Crystal	Space group	Case	Functional	Strong-absorption edge at α = 10 × 10⁴ cm⁻¹ [eV]	Power reflection coefficient at 589 nm [%]	Index of refraction at 589 nm	Extinction coefficient κ (λ = 589 nm)	Index of refraction at 193 nm	Extinction coefficient κ (λ = 193 nm)
rhombohedral Mg2Cd2S3Se	R3m	lattice fixed to that of Mg2Zn2S3Se	GGA-PBEsol	3.611	20.48	2.645	0.138	2.576	1.785
orthorhombic Ba2Sc2O5	Pbam	pressure: 4 GPa	r²SCAN	4.825	12.84	2.117	0.000	2.502	1.164